DFT results

According to LDA, Si_In in CsCl-type InRh in Pm-3m, no. 221 (dopant: Si, 12.5%) has a mean density of states in a window of roughly ±0.4 eV centred on E_F of 0.572 states/eV per atom.
According to AM05, Ir_Co (site 2 of 8) in Co4Pd3 in P3m1, no. 156 (dopant: Ir, 12.5%) has a mean density of states in a window of roughly ±0.4 eV centred on E_F of 1.183 states/eV per atom, a spin polarisation in the vicinity of the Fermi level of -55.37 %, a total magnetization of the cell of 15.37 μ_B and a max. atomic spin moment m_s of 1.974 μ_B.
At the MS-B86bl level, Cr3Nb2Ta2 in P3m1, no. 156 shows a mean density of states in a window of roughly ±0.4 eV centred on E_F of 0.904 states/eV per atom.
At the HSE level, neutral V_La in CsCl-type InLa (calculated in a cell of 32 atoms) shows a mean density of states in a window of roughly ±0.4 eV centred on E_F of 0.507 states/eV per atom.
At the r²SCAN level, neutral V_Ti (site 1 of 2) in ordered Zr0.625Ti0.375N in Cmm2, no. 35 (calculated in a cell of 32 atoms) shows a mean density of states in a window of roughly ±0.4 eV centred on E_F of 0.329 states/eV per atom.
According to GGA-PBEsol, PdAuAl2 in Pmn21 has a mean density of states in a window of roughly ±0.4 eV centred on E_F of 0.252 states/eV per atom.
At the r²SCAN level, Mg substituting for Sc in ScIr3B2 in P6/mmm (11.1% Mg) (remark: doubtful: the cells may differ in a second way, such as a distortion that only some of them made, so their differences needn't come from the stated change) shows a mean density of states in a window of roughly ±0.4 eV centred on E_F of 0.300 states/eV per atom.
At the optPBE-vdW level, Ca substituting for Mg (next to 2 Ag, 8 Mg and 2 Y) in Mg4YAg in Pmma (1 in 16) shows a mean density of states in a window of roughly ±0.4 eV centred on E_F of 0.563 states/eV per atom.
According to HSE, Br2Te10Ti15 in Cm, no. 8 (dopants close together) has a mean density of states in a window of roughly ±0.4 eV centred on E_F of 0.541 states/eV per atom.
According to LDA (VWN), Ag substituting for Ni (site 2 of 4) in Pd3Ni7 in P-6m2 (14.3% Ag) has a mean density of states in a window of roughly ±0.4 eV centred on E_F of 1.571 states/eV per atom, a spin polarisation in the vicinity of the Fermi level of -51.91 %, a total magnetization of the cell of 4.252 μ_B and a max. atomic spin moment m_s of 0.751 μ_B.
According to optPBE-vdW, Cu_Pd in A15 PdTi3 (1 out of 8) has a mean density of states in a window of roughly ±0.4 eV centred on E_F of 1.378 states/eV per atom.
According to r²SCAN, AlScZr in I4mm, no. 107 has a mean density of states in a window of roughly ±0.4 eV centred on E_F of 0.765 states/eV per atom.